crystal; symmetry; method; remark; largest atomic moment [μB]; magnetisation [T]; size of the spin polarisation at Fermi level [%]; lead of parallel spins over the best other order [meV per magnetic atom]
Ni2FeSe4; I-42m; r2SCAN meta-GGA; the magnetic order is undecided; 2.74; 0.00; 0.0; -3